crystal; space group; system; method; result
CaS3 (calcium sulfide); P-421m; -; DFT (PBEsol); "hole effective mass mh* harmonically averaged over directions 1.175 m_e; Voigt–Reuss–Hill shear modulus 30.50 GPa; polycrystalline Young's modulus (Hill) 76.37 GPa; C11 89.93 GPa; C12 55.08 GPa; C13 19.15 GPa"
intermetallic Hf2MnIr; Fm-3m; -; DFT (PBEsol); calculated Eg 0.00 eV
Mg2Hg3Se3Te2; R3m; +3% biaxial strain in the (0001) plane; B3PW91; calculated Eg 0.34 eV
ordered AlP0.8Sb0.2; I-4; -; DFT (r2SCAN); "min. optical phonon freq. at Γ (imag. as negative) 123.8 1/cm; orientation-averaged phonon thermal conductivity at 300 K 30.89 W/(m·K); lattice contribution to the thermal conductivity normal to the c axis at 300 K 31.42 W/(m·K); c-axis phonon thermal conductivity κph at T = 300 K 29.83 W/(m·K); orientation-averaged phonon thermal conductivity at 300 K for isotopically pure material 31.23 W/(m·K)"